Simulation summary

formula & symmetry & case & method & remark & result \\
\hline
Mo$_{2}$RhNi & Pmmm & - & r²SCAN & - & DOS within ~0.4 eV of E$_{F}$ 0.768 states/eV per atom \\
Ir2Si & Pnma & - & vdW-DF3-opt2 & - & DOS within ~0.4 eV of E$_{F}$ 0.493 states/eV per atom \\
scandium monotelluride (ScTe) & P6$_{3}$/mmc & - & GGA-PBEsol & - & DOS within ~0.4 eV of E$_{F}$ 0.616 states/eV per atom \\
Sc$_{4}$CuC$_{2}$Sb & P-6m2 & - & vdW-DF3-opt1 & - & DOS within ~0.4 eV of E$_{F}$ 0.495 states/eV per atom \\
Ba$_{2}$Mg$_{4}$Sn$_{3}$Bi & P-4m2 & - & r²SCAN & - & DOS within ~0.4 eV of E$_{F}$ 0.174 states/eV per atom \\
Mo$_{5}$Cr$_{4}$ & I4/mmm & neutral chromium monovacancy ($\mathrm{V_{Cr}}$), 27-atom host supercell & OFR2 & doubtful & DOS within ~0.4 eV of E$_{F}$ 0.797 states/eV per atom \\
CuAgCr$_{2}$Sn$_{2}$Se$_{8}$ & Imm2 & - & LDA & - & DOS within ~0.4 eV of E$_{F}$ 0.338 states/eV per atom; spin polarization ratio near the Fermi energy 23.08 %; largest local magnetic moment (spin contribution) 2.871 Bohr magnetons \\
Zr$_{4}$PdAu & P4/mmm & - & r²SCAN & - & DOS within ~0.4 eV of E$_{F}$ 0.593 states/eV per atom; arithmetic mean of the Voigt and Reuss shear moduli 48.69 GPa; Young's modulus (Voigt–Reuss–Hill average) 129.7 GPa; C$_{11}$ 206.3 GPa; C$_{12}$ 75.55 GPa; C$_{13}$ 112.5 GPa \\